Within PBEsol, Sr₂Al₃Ge [P6̄m2] is found to have a cell volume per atom of 26 A^3/atom.
BaZrS₃ [C2/m] was studied in r2SCAN+SOC, where its cell volume per atom equals 26 A^3/atom.